Simulation summary

According to DFT (r2SCAN), tetragonal SrMn$_{2}$GaGe (I4mm) has a crystal density of 5.49 g/cm³, a decomposition energy ΔE$_{d}$ (compound minus competing phases) of 30 meV atom⁻¹, a cohesive energy of the solid of 3.41 eV atom⁻¹ and a DOS at the Fermi level of 0.44 per eV per atom.

At the DFT (r2SCAN) level, rhombohedral InSeI (R3m) shows a crystal density of 4.96 g/cm³, a decomposition energy ΔE$_{d}$ (compound minus competing phases) of 39 meV atom⁻¹ and a cohesive energy of the solid of 2.71 eV atom⁻¹. As measured, InSeI (tetragonal, I41/a) has a density of 4.69 g/cm³ (experimental density, not X-ray).

At the DFT-PBE level, TmNi2Al3 (P6/mmm) shows a crystal density of 6.47 g/cm³, a decomposition energy ΔE$_{d}$ (compound minus competing phases) of -7 meV atom⁻¹ and a DOS at the Fermi level of 0.39 per eV per atom.

According to DFT (r2SCAN), rhombohedral AuAlS$_{2}$ (R-3m) has a crystal density of 6.17 g/cm³, a decomposition energy ΔE$_{d}$ (compound minus competing phases) of -38 meV atom⁻¹ and a cohesive energy of the solid of 4.09 eV atom⁻¹.

At the DFT (r2SCAN) level, Al2S3 (I41/amd) (no spin) shows a crystal density of 2.69 g/cm³ and a cohesive energy of the solid of 4.45 eV atom⁻¹. In experiments on Al2S3 (P61), the cohesive energy is 4.59 eV per atom (heats of formation). In experiments on Al2S3 (γ, ordered-vacancy wurtzite type, trigonal), the density is 2.36 g/cm³.

According to r2SCAN+rVV10, tetragonal PbSiAs$_{2}$ (I-42d) has a crystal density of 6.49 g/cm³ and a cohesive energy of the solid of 3.52 eV atom⁻¹.

According to DFT (r2SCAN), rhombohedral Re$_{6}$Co$_{6}$As (R-3m) has a crystal density of 15.89 g/cm³, a cohesive energy of the solid of 5.78 eV atom⁻¹ and a DOS at the Fermi level of 0.797 per eV per atom.

At the r2SCAN+U+rVV10 level, trigonal AgCoNI$_{3}$ (P-31m) shows a crystal density of 4.17 g/cm³.